| Crystal | Symmetry | Case | Method | Remark | Substitution energy E_sub [eV] |
|---|---|---|---|---|---|
| triclinic ZnCd5S4Se2 | P1, #1 | Cl on the S site (site 1 of 4), substituted fraction x = 1/8 | LDA | doubtful: it includes the strain energy of another functional's geometry | 0.55 |
| tetragonal Pd3Pt2 | I4/mmm, #139 | Li on the Pd site (next to 8 Pd and 4 Pt), substituted fraction x = 1/15 | SOGGA | doubtful: it includes the strain energy of another functional's geometry | -0.98 |
| orthorhombic AuLaS2 | Pbcm, #57 | P on the S site (5-fold site), substituted fraction x = 1/16 | PBEsol | doubtful | 2.42 |
| InS | Pnnm | Hg substituting for In, 1 in 16 | r²SCAN+rVV10 | - | 1.83 |
| PtTe2 | - | Ti substituting for Pt in a sheet, 1 in 12 | HSE06 | - | -0.48 |
| hexagonal AgAu6Mg | P-6m2, #187 | Li on the Au site (site 2 of 2), substituted fraction x = 1/18 | HSE06 | - | -0.89 |
| monoclinic PdGeSe3 | C2/m, #12 | Si on the Ge site, substituted fraction x = 1/6 | r²SCAN+rVV10 | - | -0.55 |
| B5N4P | Imm2 | C substituting for N (site 2 of 2), 1 in 20 | PBEsol | - | 1.72 |
| BaIrIn2 | R3m | Zn substituting for In (site 2 of 2), 1 in 16 | r2SCAN | - | 0.39 |
| trigonal Sn4AsTe7 | P-3m1, #164 | P on the Te site (site 4 of 4), substituted fraction x = 1/21 | rVV10 | - | 0.73 |
| tetragonal Hg2AgBSe4 | I-4, #82 | Mg on the Ag site, substituted fraction x = 1/4 | PBEsol | doubtful | -1.61 |
| keatite (silica) | P4_32_12, #96 | Zn on the Si site (site 1 of 2), substituted fraction x = 1/12 | SCAN | doubtful: it includes the strain energy of another functional's geometry | 9.49 |
| orthorhombic ordered BaSe0.25Te0.75 | Pmmm, #47 | S on the Te site (site 2 of 2), substituted fraction x = 1/12 | PET-OMat-S (machine-learned potential) | - | -0.44 |
| tetragonal Zr2Si (dizirconium silicide) | I4/mcm, #140 | Pd on the Si site, substituted fraction x = 1/8 | r2SCAN | - | 1.53 |
| tetragonal PtTa | P4/nmm, #129 | Co on the Pt site, substituted fraction x = 1/16 | HSE06 | doubtful: it includes the strain energy of another functional's geometry | 2.14 |
| MnRhCoGe | F-43m | Pd substituting for Rh, 1 in 8 | PBEsol | - | 0.61 |
| tetragonal Ni2MgP2 | I4/mmm, #139 | Mn on the Ni site, substituted fraction x = 1/10 | HSE06 | doubtful: it includes the strain energy of another functional's geometry | 1.83 |
| In4GaAlSb6 | Pmm2 | Pb substituting for In (site 2 of 4), 1 in 8 | PBEsol | - | 0.24 |
| L12 FePd3 | Pm-3m | W substituting for Fe, 1 in 8 | BEEF-vdW | - | 0.45 |
| tetragonal Pd2CaPAs | I4mm, #107 | Sn on the As site, substituted fraction x = 1/9 | r2SCAN | - | 0.57 |
| rhombohedral Sn2RbCsO3 | R-3m, #166 | N on the O site, substituted fraction x = 1/12 | r2SCAN | - | 4.64 |
| tetragonal Ga2Te5 (digallium pentatelluride) | I4/m, #87 | Pb on the Ga site, substituted fraction x = 1/16 | HSE06 | - | 1.16 |
| Si4CGe3 | P-4m2 | Sn substituting for Ge (site 1 of 2), 1 in 12 | r²SCAN+SOC | doubtful: it includes the strain energy of another functional's geometry | 1.11 |
| 2H-molybdenum disulfide | P6_3/mmc, #194 | Na on the Mo site, substituted fraction x = 1/18 | PET-OMat-S+D3(BJ) (machine-learned potential) | - | 4.85 |
| 4Hb-tantalum diselenide | P6_3/mmc, #194 | Lu on the Ta site (site 2 of 2), substituted fraction x = 1/12 | PET-OMat-S (machine-learned potential) | doubtful: it includes the strain energy of another functional's geometry | -0.77 |
| trigonal HfZnN2 | P3m1, #156 | Ge on the N site (6-fold site), substituted fraction x = 1/18 | PET-OMat-S+D3(BJ) (machine-learned potential) | - | 4.50 |
| tetragonal Ni2PdSc3 | P4/mmm, #123 | Co on the Ni site, substituted fraction x = 1/8 | LDA | doubtful: it includes the strain energy of another functional's geometry | 0.19 |
| monoclinic AlBa2Te4 | P2_1/m, #11 | I on the Te site (site 1 of 3), substituted fraction x = 1/16 | MACE-MPA-0 (machine-learned potential) | - | -0.84 |
| tetragonal strontium titanate | I4/mcm, #140 | Mo on the Ti site, substituted fraction x = 1/8 | r2SCAN | - | 4.18 |
| orthorhombic Au5Pt5Ba2 | Pmmm, #47 | Ag on the Au site (6-fold site), substituted fraction x = 1/10 | HSE06 | doubtful: it includes the strain energy of another functional's geometry | 0.24 |
| MgLaRhSi2 | I-4m2 | Al substituting for Si, 1 in 10 | optB86b-vdW | doubtful: it includes the strain energy of another functional's geometry | 0.84 |
| Ca2Pt3CuGa4 | P-4m2 | Au substituting for Cu, 1 in 4 | PBEsol | - | -0.53 |